Calculated properties

Crystal	Symmetry	Case	Method	Remark	Result	measured
ordered GaSe0.5S0.5	P-6m2	-	GW (G₀W₀@PBEsol)	-	calculated direct band gap 2.039 eV	-
AuInTe2	P-6m2	pressurized to 2 GPa	PBE+D4	-	calculated VBM–CBM gap 0.0 eV	-
tungsten trisulphide	P6/mmm	-	LDA	-	DOS within ~0.4 eV of EF 0.564 states/eV per atom	-
LiScHf2O6	Pmm2	-	PW91	-	CBM effective mass 0.85 m₀	-
hexagonal boron nitride	-	ε_biax = +3% in the (0001) plane, all other strains zero	r2SCAN+rVV10	-	energy difference ΔE with respect to the unstrained lattice 51.54 meV per atom; mean biaxial stress (tension positive) 29.45 GPa	-
molybdenum(IV) oxide	-	two-dimensional (2D) nanosheet	revPBE	-	electron affinity (EA) 5.7 eV	-
HfSi2O6	C222	-	PET-MAD-S 1.6+D3(BJ) (machine-learned potential)	-	min. optical phonon freq. at Γ (imag. as negative) -95.80 1/cm	-
ordered NiGe0.25Si0.75	P2_1	-	GGA-PBEsol	-	mean atomic volume 12 A^3/atom	-
HgF2	Fm-3m	on the lattice of CdF2	PET-OMAD-S (machine-learned potential)	-	GH 17.90 GPa; Young's modulus (Voigt–Reuss–Hill average) 51.78 GPa; elastic stiffness constant C11 201.7 GPa; elastic stiffness constant C12 142.2 GPa; elastic stiffness constant C44 12.57 GPa; νH 0.447	-
BaSrF4	R-3m	-	GGA-PBE	-	mean atomic volume 19 A^3/atom	-
beta-gallium(III) nitride	-	uniaxial strain ∥ [111]: +1.5%	GGA-PBE	-	energy difference ΔE with respect to the unstrained lattice 2.716 meV per atom; uniaxial stress σ (positive in tension) 5.028 GPa	-
InAlPAs	Pmm2	-	r²SCAN	-	formation energy from the elements -0.5 eV/atom	-
hexagonal cadmium(II) selenide	-	-	GW (G₀W₀@PBE)	-	calculated VBM–CBM gap 1.2 eV	band gap 1.7 eV (300 K)
caesium silver indium chloride	Fm-3m	at the lattice parameters of Cs2AgInBr6	HSE06	-	calculated VBM–CBM gap 2.8 eV	-
ZrGe2SiO8	Cmmm	-	rigid-ion Morse (force field)	-	mean atomic volume 10 A^3/atom	-
SnGeSi4O12	C2	-0.8% isotropic strain within the (001) plane	RPBE	doubtful: it includes the strain energy of another functional's geometry	energy difference ΔE with respect to the unstrained lattice 1.454 meV per atom	-
ScInAl2N4	I-4	+1% isotropic strain within the (001) plane	GGA-PBE	-	static dielectric constant 11	-
Mg2AsI	R3m	-	LDA	-	min. optical phonon freq. at Γ (imag. as negative) 38.20 1/cm	-
ordered MoS1.5Te0.5	-	two-dimensional (2D) nanosheet, strained +3% along both in-plane axes	HSE06@PBE	-	calculated VBM–CBM gap 1.4 eV	-
TaNb2MoCo8	R3m	-	GGA-PBE	doubtful: it includes the strain energy of another functional's geometry	formation energy from the elements -0.1 eV/atom	-
CaMgFeH6	F-43m	-0.75% isotropic strain within the (110) plane	SevenNet-0 (machine-learned potential)	-	energy difference ΔE with respect to the unstrained lattice -0.806 meV per atom; mean biaxial stress (tension positive) -0.310 GPa	-
Cu2SnP2Cl2	Fmm2	uniaxial strain ∥ [001]: +2.4%	PBE+D3(BJ)	-	mean atomic volume 21 A^3/atom	-
rock-salt potassium fluoride	-	-	revPBE+D3(BJ)	-	CBM effective mass 0.56 m₀	-
IrCu	Pm-3m	-	PET-OMat-S (machine-learned potential)	without LO-TO splitting	ω_max(Γ) 231 1/cm	-